Calculated properties

With r2SCAN, we obtain for chalcopyrite MgSnP2 an electron effective mass in the lightest direction of 0.19 m_e, an electron effective mass in the heaviest direction of 0.19 m_e, an energy separation to the next conduction band at the CBM of 0.21 eV, a smallest vertical gap to the next band up among states near the conduction band edge of 0.15 eV, an abs(E_c↑ − E_c↓) of 0.00 eV and a m_h* along the lightest direction of 0.56 m_e.
With r2SCAN, we obtain for BaLaCuSe3 [Pnma] a mass per unit volume of 5.67 g/cm3, a decomposition energy ΔE_d (compound minus competing phases) of -50 meV/atom and a cohesion energy of 4.78 eV per atom.
Calculations on MoSBr [F-43m] with HSE06 yield a calculated smallest direct gap of 1.84 eV.
Calculations on Zr6Ni16Al7 [Fm-3m] with r2SCAN yield a mass per unit volume of 7.11 g/cm3, a decomposition energy ΔE_d (compound minus competing phases) of -11 meV/atom, a cohesion energy of 5.23 eV per atom and a DOS at E_F of 0.71 per eV per atom.
With r2SCAN, we obtain for BaAu2O4 [I41/a] a static ε_r of 10.1.
Calculations on the (001) surface plane of SrV4O10 [P-1] with the study of adsorption in HSE06 (starting from r2SCAN's structures) yield a HSE06-calculated hydrogen adsorption energy ΔE_H of -0.98 eV.
Calculations on BiSnO2Cl [Cmcm] with r2SCAN+rVV10 yield a mass per unit volume of 7.28 g/cm3 and a cohesion energy of 4.05 eV per atom.
With RPBE, we obtain for the (001) surface plane of ZrMoN [P4/nmm] a H adsorption energy (RPBE) of 0.596 eV.
With r2SCAN, we obtain for Na2Mo3Te3O16 [C2] a formation energy of -1.75 eV per atom.
With r2SCAN, we obtain for ordered Mg0.25Zn0.75Se [I-42m] a hydrogenic donor binding energy of 29.1 meV, a donor Bohr radius of 28.3 Å and a static relative permittivity ε_r screening a point charge of 8.7.
Calculations on the (210) surface plane of HfMnAs [Pnma] with r2SCAN yield an adsorption energy E_ads of F at the r2SCAN level of -2.186 eV.
With r2SCAN, we obtain for GdAl4 [Imma] an incompressibility of 79 GPa.
With HSE06, we obtain for Sn2MoO6 [P42/mnm] a magnetic moment of 0.00 μB/atom.
Calculations on Ag2Ti4O9 [C2/m] with r2SCAN yield a static ε_r of 19.3.
With r2SCAN, we obtain for vanadium monoarsenide [Cmcm] a G of 79 GPa and a Young's modulus E of 191 GPa.
Calculations on Cu_{i} in antifluorite magnesium methanide with the study of a defect (r2SCAN, against HSE06's band edges) yield a mid-gap defect formation energy in the most favourable chemical-potential limit of 2.75 eV and an interstitial E_f at E_F = E_g/2 (elemental chemical potential) of 2.46 eV.